Calculated properties

According to HSE06, Mo6AlGe (Pm-3) (remark: doubtful: it includes the strain energy of another functional's geometry) has a mixing enthalpy with respect to Pm-3n Mo3Ge and Pm-3n Mo3Al of -11.39 meV atom⁻¹.